Calculated properties

Ca2Pd3Al (R-3m), (10-11) surface, ending in half a plane of Pd over Ca by DFT (r2SCAN) => work function Φ 2.76 eV
WC-type NbN (P-6m2) by DFT (r2SCAN) => heat of formation -1.33 eV/atom; vs experiment: NbN (phase not stated): formation enthalpy -59 kcal/mol (298 K)
PtS<sub>2</sub> (P-3m1) by r2SCAN+rVV10 => E<sub>exf</sub> per unit area 21.8 meV/Å², E<sub>exfoliation</sub> 80 meV/atom, IE (monolayer) 6.68 eV
wurtzite ZnO, migration of the O vacancy, doubly positive by CCSD(T) embedded in RPA+ (remark: not checked against measurements) => migration energy for a next-nearest-neighbour jump of 3.24 Å 1.36 eV
monoclinic ZrO<sub>2</sub> (P2<sub>1</sub>/c), complex of a F atom occupying an O lattice site and a Sr atom occupying a Zr lattice site by hybrid DFT (HSE06) => net spin magnetic moment m<sub>s</sub> at defect charge -1 0 Bohr magnetons
Y<sub>3</sub>Co<sub>2</sub>Ge<sub>4</sub>(010) slab (C2/m), Y<sub>3</sub>Co<sub>2</sub>Ge<sub>4</sub> termination above Y<sub>3</sub>Co<sub>2</sub>Ge<sub>4</sub> by DFT (r2SCAN) => work function Φ 3.94 eV
VOF<sub>3</sub>(100) slab (P2<sub>1</sub>/c), F termination above O by r2SCAN+rVV10 => Δz of surface F (positive away from the slab center) -0.01 Å
ZnSiAsP (I-42d), randomly substituted solid solution by hybrid DFT (HSE06) => energy of the lowest conduction band near the k-point (0.07, 0, 1) above the valence-band top 1.99 eV
diamond-cubic Ge, complex of Si on a lattice site and a H interstitial defect by hybrid DFT (HSE06) => net spin magnetic moment m<sub>s</sub> at defect charge +1 0 Bohr magnetons, net spin magnetic moment m<sub>s</sub> at defect charge -1 0 Bohr magnetons
wurtzite CdSe (P6<sub>3</sub>mc), neutral vacancy on the Cd sublattice, cadmium-rich environment by r2SCAN+rVV10 => E<sub>f</sub> 3.78 eV
FeSbO<sub>4</sub>(111) slab (Cmmm), 2 O termination above FeSb by r2SCAN+U => site-projected magnetic moment of the outermost Fe atoms 3.85 Bohr magnetons
Cu2O (Pn-3m), Cl on O's site next to a vacancy of Cu by hybrid DFT (HSE06) => (0/−) thermodynamic transition level above the valence band edge 1.91 eV, (0/−) thermodynamic transition level below the conduction band edge 0.12 eV
Sr<sub>2</sub>GeO<sub>4</sub>(001) slab (P2<sub>1</sub>/c), SrO termination above O by DFT (r2SCAN) => bulk CBM minus lowest unoccupied surface-state energy 0.56 eV, mean in-plane tensile surface stress 0.4 N/m
K2Ni(SO4)2·6H2O (P21/c), (010) surface, ending in O over H, from the bulk band edges by hybrid DFT (HSE06) => valence band maximum below the vacuum level 7.54 eV
Ta4Rh5 (I4/mmm), (100) surface, ending in half a plane of Ta2Rh over 2 Rh by DFT (r2SCAN) => work function Φ 4.26 eV
zinc-blende CdS (F-43m), Ta interstitial defect by hybrid DFT (HSE06) (remark: further charges may be stable) => (2+/+) thermodynamic transition level above the valence band edge 1.87 eV, (2+/+) thermodynamic transition level below the conduction band edge 0.24 eV
SrGeS<sub>3</sub>(100) slab (C2/m), Sr termination above 2 S by r2SCAN+rVV10 => E − E<sub>VBM</sub> of occupied surface states 0.38 eV, mean in-plane tensile surface stress -0.8 N/m
InGeTe<sub>3</sub> (P-31m), Se atom occupying a Te lattice site, at the chemical potential limit most favorable to the defect by r2SCAN+rVV10 with HSE06 band edges => defect formation energy E^f for a mid-gap Fermi level 0.07 eV
YMg<sub>4</sub>Cu(100) slab (Cmmm), 2 Mg termination above 2 Mg, Y, 2 Cu and 2 Mg by DFT (r2SCAN) => Δz of surface Mg (positive away from the slab center) -0.05 Å
β-Si<sub>3</sub>N<sub>4</sub> (P6<sub>3</sub>/m), complex of an O atom occupying a N lattice site and a vacancy on the N sublattice by hybrid DFT (HSE06) (remark: the host may rearrange around O_N(0)) => binding energy (positive if bound) for neutral pair from neutral constituents 2.68 eV
YSc<sub>3</sub>O<sub>6</sub> (Ia-3), Mg atom occupying an Y lattice site by r2SCAN with HSE06 band edges => zero-phonon line for electron capture in charge state 0 4.49 eV, relaxation energy for electron capture in charge state 0 1.20 eV, average phonon energy for electron capture in charge state 0 55 meV, lower-bound estimate of the Huang–Rhys parameter S for electron trapping in charge state 0 21.7, classical energy barrier to non-radiative electron capture by the defect in charge state 0 2.26 eV, PL peak position for radiative electron capture by the 0 charge state 3.29 eV
PdSeS (P2<sub>1</sub>2<sub>1</sub>2<sub>1</sub>) by r2SCAN+rVV10 => single-layer thickness (outermost atoms, center to center) 1.49 Å, bulk interlayer spacing 3.82 Å, nearest atom-pair distance across the interlayer gap 3.27 Å
AgPuCl4 (C2/m) by hybrid DFT (HSE06) => theoretical monolayer energy gap 3.32 eV
TiNiSi-type LaPtSn (Pnma), (100) surface, ending in La over Sn by DFT (r2SCAN) => Δz of surface La (positive away from the slab center) -0.34 Å